DFT results

r²SCAN+SOC run on IrIn3 (Pnma), (110) surface, 8.3 Å film finished: mean density of states in a window of roughly ±0.2 eV centred on E_F = 0.381 states/eV per atom
PBEsol run on In2Sn5 (Immm), (100) surface, 6.7 Å film finished: average nearest-neighbour interatomic distance = 3.066 Å, shortest interatomic distance d_min = 3.013 Å
EAM (force field) run on PtTa5 (C2/m) finished: lowest ω_opt(Γ) (< 0 if imaginary) = 68.79 cm⁻¹
PBEsol run on ScFeAl2 (P4/mmm), (110) surface, 4.1 Å film finished: surface energy per unit area = 1.70 J/m2
MACE-MPA-0 (machine-learned potential) run on Au4Ag7Sb (C2/m), neutral Ag vacancy (site 3 of 4), 36-atom cell, from the pure elements finished: formation energy E_f = 0.23 eV
r²SCAN+D3(BJ)-ATM run on MgCaRb2Sb2 (P-4m2), neutral V_Ca, 24-atom cell finished: calculated widest band gap in the vicinity of the Fermi level = 0.937 eV, calculated E_LUMO − E_HOMO = 0.000 eV
BEEF-vdW run on Sc4BBrCl4 (C2/m) finished: mean density of states in a window of roughly ±0.4 eV centred on E_F = 0.396 states/eV per atom
PBEsol run on IrMn2N (P-6m2), (11-20) facet, 6.6 Å film (remark: doubtful) finished: magnetic moment per atom = 0.51 μB per atom
EAM (force field) run on Ni2Pt2Co3Fe3 (P4mm) (remark: doubtful: it relaxed to a cell whose proportions differ from the given one's by over 8%) finished: bulk modulus B = 199 GPa
HSE12 run on Al5Ti2Zr (C2/m), neutral V_Al (next to 6 Al, 4 Ti and 2 Zr), 32-atom cell finished: mean density of states in a window of roughly ±0.4 eV centred on E_F = 0.361 states/eV per atom
PBEsol run on gallium selenide (GaSe), 2D sheet finished: ionisation energy = 5.88 eV
r²SCAN+D3(BJ) run on W4NbS10 (Cm), neutral V_S (site 6 of 10), 30-atom cell finished: mean density of states in a window of roughly ±0.4 eV centred on E_F = 0.242 states/eV per atom
HSE06 run on Sr2Mn2SnO8 (C2/m), (110) surface, 15.5 Å film finished: average nearest-neighbour interatomic distance = 1.960 Å, slab thickness d between the centres of the outermost atoms = 13.94 Å, shortest interatomic distance d_min = 1.686 Å
HLE17 run on Te4O9 (R-3), Cu_Te (6-fold site), 1 in 8 finished: net μ_spin per cell = 1 μB, largest local magnetic moment (spin contribution) = 0.143 μB
r2SCAN run on epsilon-InAu3, (001) facet, 5.1 Å film finished: mean density of states in a window of roughly ±0.2 eV centred on E_F = 0.384 states/eV per atom
r2SCAN run on AuYSi (P6_3mc), (11-20) facet, 4.3 Å film finished: surface energy per unit area = 1.41 J/m2
r2SCAN run on ZnCrZr2 (P4/mmm), Fe_Cr, 1 in 8 finished: ΔE_sub = -2.81 eV
PBEsol run on BiCdRbBrCl5 (P1) finished: energy of mixing ΔE_mix (reference states: RbCdBiBr6 and RbCdBiCl6, both in space group P312) = -0.169 meV/atom
PBEsol run on ordered ZnS0.25Se0.75 (Cm), neutral V_S, 32-atom cell, from the pure elements finished: formation energy E_f = 3.67 eV
r2SCAN run on Sc7YN8 (Pmmm), Ti_Sc (site 3 of 4), 1 in 14 finished: calculated widest band gap in the vicinity of the Fermi level = 0.247 eV, calculated E_LUMO − E_HOMO = 0.000 eV
HSE06+D3(BJ) run on WSSe (Pnma), 2D sheet, 1 layer (remark: doubtful: it includes the strain energy of another functional's geometry) finished: formation energy per atom = -0.66 eV per atom
r²SCAN+D3(BJ) run on AsS2 (C2) finished: volume per atom = 23.5 Å^3/atom
HSE06+D3 run on silicon monoselenide (SiSe) (Cmc2_1), 2D sheet, 2 layers (remark: doubtful) finished: electron affinity = 4.15 eV
PBEsol run on ordered BaInAs0.25P0.75 (Pm) finished: volume per atom = 29.6 Å^3/atom